In adatom on freestanding monolayer 1T-ZrS2 was studied in rev-vdW-DF2 (remark: a shallow level, mostly set by the cell's size; depends on the cell's size; such values missed their lab check), where its (+/0) donor level above the valence band equals 0.94 eV, its (+/0) donor level below the conduction band equals 0.20 eV and its (+1/0) transition level referenced to vacuum equals -5.66 eV.